| Compound | Symmetry | System | experimental value | Theory | Remark | Result |
|---|---|---|---|---|---|---|
| TaSiC2 | #186 | neutral Si interstitial, 32-atom supercell | - | DFT (PBEsol) | - | greatest distance moved by any host atom 0.288 Å |
| HfTiPtSe6 | #156 | neutral Pt antisite on the Ti site, 36-atom supercell | - | optB88-vdW | - | N(E) within ~0.4 eV of EF 0.217 states/eV per atom |
| β-MnO2 | P42/mnm | (100) surface, 6.7 Å film | MnO2 (β, P42/mnm): work function = 5.38 eV (pyrolytic, n-type, high vacuum after heat treatment) | PW91 | not the ground state | work function 6.8 eV |
| LiTi3S6 | #164 | Pb-for-Ti substitution (site 2 of 2), substituted fraction x = 1/9 | - | r2SCAN meta-GGA | - | N(E) within ~0.4 eV of EF 0.402 states/eV per atom |
| rock-salt LiCl | - | - | band gap = 9.4 eV (NaCl structure) | HSE06 hybrid DFT | - | calculated VBM–CBM gap 7.7 eV |
| alpha-SnSe | - | - | band gap = 0.9 eV (orthorhombic) | HSE06@PBE | - | calculated VBM–CBM gap 1.0 eV |
| MnFePdNi | #99 | (110) face, d_slab = 7.6 Å | - | optB88-vdW | - | work function 4.4 eV |
| Nb6AlIn | #200 | neutral Al vacancy, 32-atom supercell | - | DFT (PBEsol) | - | N(E) within ~0.4 eV of EF 1.253 states/eV per atom |
| Ti6GaAlC2 | P4/mmm | Mg substituting for Ti (site 3 of 3), 16.7% Mg | - | DFT (PBEsol) | - | lattice parameter a 4.139 Å; c-axis lattice parameter 8.383 Å; ⟨dNN⟩ (dopant site, 2-fold coordination) 2.100 Å; relative change in mean atomic volume 1.772 % |
| wurtzite GeC | #186 | (10-10) face, 8.4 Å slab, dangling bonds saturated with H | - | DFT (PBE) | - | IP 4.5 eV |
| ZrNb2CN2 | #139 | (001) face, d_slab = 6.7 Å | - | DFT (PBE) | - | work function 2.7 eV |
| B1 NaH | - | Mg-for-Na substitution, substituted fraction x = 1/16 | - | DFT (PBE) | doubtful: it includes the strain energy of another functional's geometry | substitutional energy 1.5 eV |